Crystal & Space group & Theory & Density of states within about 0.4 eV of the Fermi level [states/eV per atom] \\
\hline
Co$_2$ZrGe$_2$ & I4/mmm & r2SCAN meta-GGA & 0.612 \\
PdCuSe$_4$ & P2/m & optB88-vdW & 0.445 \\